formula; space group; method; remark; calculated gap between occupied and unoccupied bands at the sampled k-points (may overestimate the band gap, reported as 0 below 0.1 eV) [eV]
Ba2Co4P3As; Amm2; DFT (PBE); -; 0.00
Mo4Mn2InO17; P-3m1; PBE+U; -; 0.00
Gd3Pd2Si3; Cmcm; PBE+U; -; 0.00
Cs2MnO2; Ibam; r2SCAN meta-GGA; -; 1.02
Eu2Mo2Ni15; R-3m; PBE+U; -; 0.00
Er3Co3Bi4; I-43d; DFT (PBE); 4f levels left out; 0.00
NdV6Co6; P6/mmm; DFT (PBE); 4f levels left out; 0.00
Na2V3SeO8; R-3m; r2SCAN meta-GGA; -; 0.00
Sr3Mn10O17; R-3m; PBE+U; -; 0.00
LiPbFe2F9; C2/c; PBE+U; -; 3.27
YMn3Fe4O12; Immm; PBE+U; -; 1.29
Li2CuFeO3; P4_2/mnm; r2SCAN meta-GGA; -; 0.00
SrCr4O9; Pmmn; r2SCAN meta-GGA; -; 0.21
Ag2CoMnF7; Imma; PBE+U; -; 0.34
LiCoV3O8; C2/m; r2SCAN meta-GGA; -; 0.12
MgFe6Ge6; P6/mmm; DFT (PBE); -; 0.00
Ba3SrCo2O6; Cc; PBE+U; -; 2.29
Gd4CuCoO8; Cmmm; PBE+U; -; 0.61
Ag2Ti7Cr2O19; C2/m; r2SCAN meta-GGA; -; 0.00
TlMn3VO6; Cm; r2SCAN meta-GGA; -; 0.00
LiCoVF6; P321; r2SCAN meta-GGA; -; 0.00
SrGdBi3; Pnna; PBE+U; -; 0.00
WMo2CoB3; Cmcm; DFT (PBE); -; 0.00
FeAg7As4; C2/c; DFT (PBE); -; 0.00